Calculated properties

w-aluminum nitride, Sb(N) defect, charge +3, spin 3/2, about C3v symmetry, nucleus: Al with 4 N at 1.84 to 1.96 Å and 1 Al at 2.55 Å, 4.62 Å from the atom with the most spin, mean of 3 alike / DD-PBE0 on HSE06 geometries (remark: the ground state is unsure) / quadrupole coupling constant C_Q(²⁷Al): -10.4 MHz / site spin magnetisation (Voronoi-cell integration): 0.012 electrons
theta-alumina, Si(Al)-Si(Al) associate, charge -1, spin 1/2, on the Al site with 4 O at a mean 1.77 Å and the Al site with 6 O at a mean 1.93 Å, about Cs symmetry, nucleus: Al with 4 O at 1.77 to 1.82 Å, 2.72 Å from the atom with the most spin, mean of 2 alike / DFT-HSE06 (remark: this charge is never the stable one) / quadrupole coupling constant C_Q(²⁷Al): -3.03 MHz / nuclear quadrupole coupling asymmetry η: 0.56 / site spin magnetisation (Voronoi-cell integration): 0.151 electrons / net s-electron spin within the atom's projector augmented-wave sphere: 0.009 electrons / l = 1 component of the spin population in the atom's PAW sphere: 0.022 electrons / integrated d spin density inside the atomic PAW sphere: 0.015 electrons